{"formula": "interstitial H near the interface of pseudomorphic Ge on Si(001)", "case": "4.1 Å into the Si from interface 1, bonded to 2 Si at charge +1, bonded to 1 Si at charge -1", "xc": "HISS", "remark": "one site in one model; shallow levels aren't counted; its depth differs with its charge", "ground-state charge state in the p-type limit (EF at the Ge VBM) [e]": 1, "stable charge state at the Ge CBM [e]": -1}
{"formula": "H_i close to the Ge(111)–GeO₂ boundary", "case": "1.2 Å into the amorphous GeO2 from interface 1, bonded to 1 O at charge +1, bonded to 1 O at charge -1", "xc": "HISS", "remark": "one site in one model; shallow levels aren't counted; the H stays a proton, with its electrons on the stack's own atoms", "ground-state charge state in the p-type limit (EF at the Ge VBM) [e]": 1, "stable charge state at the Ge CBM [e]": -1}